Calculated properties

zirconium triiodide (#193) by HSE06+D3(BJ) → calculated widest gap in the density of states around EF 0.569 eV, calculated E_LUMO − E_HOMO 0.000 eV
Sn3PtS4Se4 (P3m1), neutral Pt vacancy, 48-atom cell by rVV10 → mean outward relaxation of the nearest neighbours around the defect 0.137 Å, greatest distance moved by any host atom 0.454 Å